Simulation summary

formula; space group; system; theory; remark; a_iso(¹⁷O) [MHz]; oxygen-17 anisotropic hyperfine constant b, defined by A∥ = a + 2b [MHz]; ¹⁷O CQ [MHz]; Voronoi spin population of the atom [electrons]
α-quartz SiO2; P3221; As on Si's site next to C on Si's site, charge 0, spin 1/2, about C1 symmetry, nucleus: O with 1 Si at 1.62 Å and 1 As at 1.73 Å, 1.73 Å from the atom with the most spin, the lower in isotropic coupling's size of 2 such; PBEsol on HSE06 geometries; this charge is never the stable one; -22.7; -7.26; -7.80; 0.041